crystal  system  theory  remark  shortest Co–Co bond length [Å]  longest Co–Co bond length [Å]  Co–Cl(ads) bond length [Å]  Co–Mo(ads) bond length [Å]
bare (0001)-oriented cobalt surface  surface Co atom (bonded to 9 Co, and to Cl and Mo of the adsorbate; 0.2 Å above the adsorbate-free surface's top heavy atom) beside the adsorbed product of the step MoO2Cl2 → MoOCl2* + O*, areal coverage of 1.19 per square nanometer  r2SCAN+rVV10  the product may have lower forms  2.46  2.55  2.37  2.73